Simulation summary

Task: estimate the HISS result for F on O's site in amorphous InGaZnO4 (cooled at 270 K/ps) (at an O site originally bonded to Ga at 1.89 Å, Zn at 2.04 Å, Zn at 2.04 Å, Zn at 2.10 Å) (remark: a learned potential made the glass; not checked against measurements; one site in one model; may include the glass's own relaxation; includes a lasting rearrangement of the glass).
Answer: (1-/1+) charge transition level below the CBM -0.33 eV